Computed values

zinc blende BP (space group F$\bar{4}$3m, cubic), cobalt on the boron site (CoB), charge +1, 1 unpaired electron, no free-carrier scattering, 1e20 defects/cm³ by HSE06 (partly with r²SCAN force constants) + T-matrix and Boltzmann transport (remark: the same calculation in r2SCAN missed its lab check on dopants that give free carriers; leaves out scattering by the defect's spin or reorientation; rough, as its spin state depends on the k-points) => mean phonon scattering rate at 1.5 THz due solely to defect-induced IFC changes 2.1 ns⁻¹, mean phonon scattering rate at 2 THz due solely to defect-induced IFC changes 8.8 ns⁻¹, mean phonon scattering rate at 3 THz due solely to defect-induced IFC changes 150 ns⁻¹, mean phonon scattering rate at 4 THz due solely to defect-induced IFC changes 540 ns⁻¹, mean phonon scattering rate at 6 THz due solely to defect-induced IFC changes 130 ns⁻¹, mean phonon scattering rate at 8 THz due solely to defect-induced IFC changes 160 ns⁻¹
diamond cubic Si (space group Fd$\bar{3}$m, cubic), beryllium at a substitutional site (BeSi), charge -2, no free-carrier scattering, 1e20 defects/cm³ by PBEsol (partly with r²SCAN force constants) + T-matrix and Boltzmann transport (remark: the same calculation in r2SCAN missed its lab check on dopants that give free carriers) => mean phonon scattering rate at 1 THz due solely to defect-induced IFC changes 0.029 ns⁻¹, mean phonon scattering rate at 1.5 THz due solely to defect-induced IFC changes 0.16 ns⁻¹, mean phonon scattering rate at 2 THz due solely to defect-induced IFC changes 0.56 ns⁻¹, mean phonon scattering rate at 3 THz due solely to defect-induced IFC changes 12 ns⁻¹, mean phonon scattering rate at 4 THz due solely to defect-induced IFC changes 38 ns⁻¹, mean phonon scattering rate at 6 THz due solely to defect-induced IFC changes 34 ns⁻¹
wurtzite AlN (space group P63mc), C on Al's site, charge +1, no free-carrier scattering, 1e20 defects/cm³ by HSE06 (partly with r²SCAN force constants) + T-matrix and Boltzmann transport (remark: the same calculation in r2SCAN missed its lab check on dopants that give free carriers; the defect's scattering is probably a little low) => mean phonon scattering rate at 2 THz due solely to defect-induced IFC changes 0.051 ns⁻¹, mean phonon scattering rate at 3 THz due solely to defect-induced IFC changes 0.38 ns⁻¹, mean phonon scattering rate at 4 THz due solely to defect-induced IFC changes 1.7 ns⁻¹, mean phonon scattering rate at 6 THz due solely to defect-induced IFC changes 14 ns⁻¹, mean phonon scattering rate at 8 THz due solely to defect-induced IFC changes 67 ns⁻¹, mean phonon scattering rate at 12 THz due solely to defect-induced IFC changes 80 ns⁻¹
rutile SnO2 (space group P42/mnm), interstitial H, charge +1, no free-carrier scattering, 1e20 defects/cm³ by HSE06 (partly with r²SCAN force constants) + T-matrix and Boltzmann transport (remark: the same calculation in r2SCAN missed its lab check on dopants that give free carriers; the defect's scattering is probably a little low) => mean phonon scattering rate at 1.5 THz due solely to defect-induced IFC changes 0.25 ns⁻¹, mean phonon scattering rate at 2 THz due solely to defect-induced IFC changes 1.0 ns⁻¹, mean phonon scattering rate at 3 THz due solely to defect-induced IFC changes 11 ns⁻¹, mean phonon scattering rate at 4 THz due solely to defect-induced IFC changes 21 ns⁻¹, mean phonon scattering rate at 6 THz due solely to defect-induced IFC changes 28 ns⁻¹, mean phonon scattering rate at 8 THz due solely to defect-induced IFC changes 41 ns⁻¹
β-Si3N4 (space group P63/m), interstitial B, charge +1, no free-carrier scattering, 1e20 defects/cm³ by PBEsol (partly with r²SCAN force constants) + T-matrix and Boltzmann transport (remark: the same calculation in r2SCAN missed its lab check on dopants that give free carriers; the defect's scattering is probably a little low; this method makes the pure crystal's conductivity far too high) => mean phonon scattering rate at 2 THz due solely to defect-induced IFC changes 1.2 ns⁻¹, mean phonon scattering rate at 3 THz due solely to defect-induced IFC changes 15 ns⁻¹, mean phonon scattering rate at 4 THz due solely to defect-induced IFC changes 18 ns⁻¹, mean phonon scattering rate at 6 THz due solely to defect-induced IFC changes 96 ns⁻¹, mean phonon scattering rate at 8 THz due solely to defect-induced IFC changes 120 ns⁻¹, mean phonon scattering rate at 12 THz due solely to defect-induced IFC changes 140 ns⁻¹
α-GaN, fluorine interstitial defect (F$_\text{i}$), charge -1, no free-carrier scattering, 1e20 defects/cm³ by PBEsol (partly with r²SCAN force constants) + T-matrix and Boltzmann transport (remark: the same calculation in r2SCAN missed its lab check on dopants that give free carriers; the defect's scattering is probably a little low) => mean phonon scattering rate at 1 THz due solely to defect-induced IFC changes 0.059 ns⁻¹, mean phonon scattering rate at 1.5 THz due solely to defect-induced IFC changes 0.29 ns⁻¹, mean phonon scattering rate at 2 THz due solely to defect-induced IFC changes 0.87 ns⁻¹, mean phonon scattering rate at 3 THz due solely to defect-induced IFC changes 4.0 ns⁻¹, mean phonon scattering rate at 4 THz due solely to defect-induced IFC changes 16 ns⁻¹, mean phonon scattering rate at 6 THz due solely to defect-induced IFC changes 29 ns⁻¹
3C-CSi, antimony on the carbon site (SbC), charge +1, no free-carrier scattering, 1e20 defects/cm³ by PBEsol (partly with r²SCAN force constants) + T-matrix and Boltzmann transport (remark: the same calculation in r2SCAN missed its lab check on dopants that give free carriers; the defect's scattering is probably a little low) => mean phonon scattering rate at 2 THz due solely to defect-induced IFC changes 0.097 ns⁻¹, mean phonon scattering rate at 3 THz due solely to defect-induced IFC changes 0.58 ns⁻¹, mean phonon scattering rate at 4 THz due solely to defect-induced IFC changes 2.5 ns⁻¹, mean phonon scattering rate at 6 THz due solely to defect-induced IFC changes 33 ns⁻¹, mean phonon scattering rate at 8 THz due solely to defect-induced IFC changes 180 ns⁻¹, mean phonon scattering rate at 12 THz due solely to defect-induced IFC changes 80 ns⁻¹
zinc blende Ge$_{0.5}$Si$_{0.5}$, oxygen on the germanium site (OGe), ordered model, neutral, O relaxed off the site, like an interstitial beside a vacancy, 1e20 defects/cm³ by PBEsol (partly with r²SCAN force constants) + T-matrix and Boltzmann transport (remark: the same calculation in r2SCAN missed its lab check; from a small supercell, whose images affect the defect strongly; the real, disordered material conducts heat much less well; sensitive to a small gap between the defect's levels) => mean phonon scattering rate at 0.5 THz due solely to defect-induced IFC changes 0.079 ns⁻¹, mean phonon scattering rate at 1 THz due solely to defect-induced IFC changes 1.5 ns⁻¹, mean phonon scattering rate at 1.5 THz due solely to defect-induced IFC changes 16 ns⁻¹, mean phonon scattering rate at 2 THz due solely to defect-induced IFC changes 160 ns⁻¹, mean phonon scattering rate at 3 THz due solely to defect-induced IFC changes 110 ns⁻¹, mean phonon scattering rate at 4 THz due solely to defect-induced IFC changes 100 ns⁻¹
α-Al$_{2}$O$_{3}$ (space group R$\bar{3}$c, rhombohedral), molybdenum on the aluminum site (MoAl), charge +3, no free-carrier scattering, 1e20 defects/cm³ by PBEsol (partly with r²SCAN force constants) + T-matrix and Boltzmann transport (remark: the same calculation in r2SCAN missed its lab check on dopants that give free carriers; the defect's scattering is probably a little low) => mean phonon scattering rate at 2 THz due solely to defect-induced IFC changes 1.7 ns⁻¹, mean phonon scattering rate at 3 THz due solely to defect-induced IFC changes 10 ns⁻¹, mean phonon scattering rate at 4 THz due solely to defect-induced IFC changes 44 ns⁻¹, mean phonon scattering rate at 6 THz due solely to defect-induced IFC changes 250 ns⁻¹, mean phonon scattering rate at 8 THz due solely to defect-induced IFC changes 210 ns⁻¹, mean phonon scattering rate at 12 THz due solely to defect-induced IFC changes 200 ns⁻¹
MgO (space group Fm$\bar{3}$m, cubic), titanium on the magnesium site (TiMg), charge +2, no free-carrier scattering, 1e20 defects/cm³ by r²SCAN + T-matrix and Boltzmann transport (remark: this method missed its lab check on dopants that give free carriers; the defect's scattering is probably a little low) => mean phonon scattering rate at 2 THz due solely to defect-induced IFC changes 0.062 ns⁻¹, mean phonon scattering rate at 3 THz due solely to defect-induced IFC changes 0.34 ns⁻¹, mean phonon scattering rate at 4 THz due solely to defect-induced IFC changes 0.98 ns⁻¹, mean phonon scattering rate at 6 THz due solely to defect-induced IFC changes 11 ns⁻¹, mean phonon scattering rate at 8 THz due solely to defect-induced IFC changes 79 ns⁻¹, mean phonon scattering rate at 12 THz due solely to defect-induced IFC changes 160 ns⁻¹
C (space group Fd-3m), Sn on C's site, neutral, 1e20 defects/cm³ by r²SCAN + T-matrix and Boltzmann transport (remark: this method missed its lab check) => mean phonon scattering rate at 4 THz due solely to defect-induced IFC changes 0.20 ns⁻¹, mean phonon scattering rate at 6 THz due solely to defect-induced IFC changes 1.1 ns⁻¹, mean phonon scattering rate at 8 THz due solely to defect-induced IFC changes 4.1 ns⁻¹, mean phonon scattering rate at 12 THz due solely to defect-induced IFC changes 36 ns⁻¹, mean phonon scattering rate at 16 THz due solely to defect-induced IFC changes 180 ns⁻¹, mean phonon scattering rate at 24 THz due solely to defect-induced IFC changes 100 ns⁻¹
bixbyite In2O3 (space group Ia-3), Si on In's site, S6-symmetric In site, charge +1, no free-carrier scattering, 1e20 defects/cm³ by r²SCAN + T-matrix and Boltzmann transport (remark: this method missed its lab check on dopants that give free carriers; the defect's scattering is probably a little low) => mean phonon scattering rate at 0.5 THz due solely to defect-induced IFC changes 0.0069 ns⁻¹, mean phonon scattering rate at 1 THz due solely to defect-induced IFC changes 0.11 ns⁻¹, mean phonon scattering rate at 1.5 THz due solely to defect-induced IFC changes 0.65 ns⁻¹, mean phonon scattering rate at 2 THz due solely to defect-induced IFC changes 2.7 ns⁻¹, mean phonon scattering rate at 3 THz due solely to defect-induced IFC changes 25 ns⁻¹, mean phonon scattering rate at 4 THz due solely to defect-induced IFC changes 45 ns⁻¹
zinc blende AsGa (space group F$\bar{4}$3m, cubic), tungsten interstitial defect (W$_\text{i}$), neutral, 1e20 defects/cm³ by HSE06 (partly with r²SCAN force constants) + T-matrix and Boltzmann transport (remark: the same calculation in r2SCAN missed its lab check; from a small supercell, whose images affect the defect strongly) => mean phonon scattering rate at 0.5 THz due solely to defect-induced IFC changes 0.042 ns⁻¹, mean phonon scattering rate at 1 THz due solely to defect-induced IFC changes 0.95 ns⁻¹, mean phonon scattering rate at 1.5 THz due solely to defect-induced IFC changes 18 ns⁻¹, mean phonon scattering rate at 2 THz due solely to defect-induced IFC changes 140 ns⁻¹, mean phonon scattering rate at 3 THz due solely to defect-induced IFC changes 100 ns⁻¹, mean phonon scattering rate at 4 THz due solely to defect-induced IFC changes 76 ns⁻¹
beta-Ga$_{2}$O$_{3}$, nickel on the gallium site (NiGa), octahedral Ga site, charge -1, 2 unpaired electrons, no free-carrier scattering, 1e20 defects/cm³ by HSE06 (partly with r²SCAN force constants) + T-matrix and Boltzmann transport (remark: the same calculation in r2SCAN missed its lab check on dopants that give free carriers; the defect's scattering is probably a little low; leaves out scattering by the defect's spin or reorientation; the longest shear waves are probably too slow) => mean phonon scattering rate at 1 THz due solely to defect-induced IFC changes 0.040 ns⁻¹
cubic BAs (space group F-43m), Fe on B's site, charge +1, no free-carrier scattering, 1e20 defects/cm³ by HSE06 (partly with r²SCAN force constants) + T-matrix and Boltzmann transport (remark: the same calculation in r2SCAN missed its lab check on dopants that give free carriers; from a small supercell, whose images affect the defect strongly) => mean phonon scattering rate at 1.5 THz due solely to defect-induced IFC changes 0.22 ns⁻¹, mean phonon scattering rate at 2 THz due solely to defect-induced IFC changes 0.72 ns⁻¹, mean phonon scattering rate at 3 THz due solely to defect-induced IFC changes 4.5 ns⁻¹, mean phonon scattering rate at 4 THz due solely to defect-induced IFC changes 86 ns⁻¹, mean phonon scattering rate at 6 THz due solely to defect-induced IFC changes 61 ns⁻¹, mean phonon scattering rate at 8 THz due solely to defect-induced IFC changes 30 ns⁻¹
GaInO$_{4}$Zn (space group R3m, rhombohedral), silicon on the zinc site (SiZn), ordered model, charge +2, no free-carrier scattering, 1e20 defects/cm³ by HSE06 (partly with r²SCAN force constants) + T-matrix and Boltzmann transport (remark: the same calculation in r2SCAN missed its lab check on dopants that give free carriers; the defect's scattering is probably a little low; the real, disordered material conducts heat much less well) => mean phonon scattering rate at 0.5 THz due solely to defect-induced IFC changes 0.18 ns⁻¹, mean phonon scattering rate at 1 THz due solely to defect-induced IFC changes 4.1 ns⁻¹, mean phonon scattering rate at 1.5 THz due solely to defect-induced IFC changes 43 ns⁻¹, mean phonon scattering rate at 2 THz due solely to defect-induced IFC changes 190 ns⁻¹, mean phonon scattering rate at 3 THz due solely to defect-induced IFC changes 69 ns⁻¹, mean phonon scattering rate at 4 THz due solely to defect-induced IFC changes 86 ns⁻¹